r2SCAN predicts that the (110) surface of Zr2Rh (I4/mmm) has a r²SCAN adsorption energy of H of -0.932 eV.